DFT results

MgPd5Se [P4/mmm], with the lattice vectors of MgPd5Te | DFT (r2SCAN) | average nearest-neighbor distance: 2.673 Å | average Se-site bond length (8 nearest neighbors): 2.604 Å
Cd2Sn2AsSb3 [C2] | DFT (PBEsol) | formation energy per atom: 0.0 eV/atom
Zn4OTe3 [P-43m], biaxial ε∥ = -1.5%, (001) plane | DFT (PBEsol) | cell volume per atom: 23 A^3/atom
MgY3C [Pm-3m] | DFT (r2SCAN) (remark: doubtful: two programs disagree under PBEsol) | λep: 1.063
Y4AsP2Se [P2/m], +1.5% biaxial strain in the (001) plane | PET-OMat-S (machine-learned potential) (remark: without LO-TO splitting) | highest Γ-point phonon frequency: 287 cm-1
K2NaLiZn2S4 [C222] | DFT (r2SCAN) (remark: doubtful) | hole effective mass (harmonic mean over directions): 1.206 m₀
YNb2Ge2 [I4/mmm] | DFT (PBEsol) | formation energy per atom: -0.7 eV/atom
Pd3In [Pm-3m], -1% uniaxial strain along [001] | DFT (LDA) | theoretical Eg: 0.0 eV
Cs2TeCl4I2 [I4/mmm] | DFT (r2SCAN) | hole effective mass (harmonic mean over directions): 1.938 m₀ | highest Gamma-point phonon wavenumber of the calculated cell: 260.0 cm-1
LaNiO2 [P4/mmm], -2% biaxial strain in the (100) plane | DFT (PBEsol) | lowest zone-center optical phonon frequency (negative if imaginary): 112.9 cm-1
Cs4BeAs2 [R-3m] | DFT (LDA) | cell volume per atom: 39 A^3/atom
Na4AuIBrCl [P2/m] | DFT (r2SCAN) | lowest zone-center optical phonon frequency (negative if imaginary): 37.29 cm-1 | mean electronic dielectric constant ε∞: 3.457 | long-wavelength refractive index n∞ averaged over polarisation directions: 1.859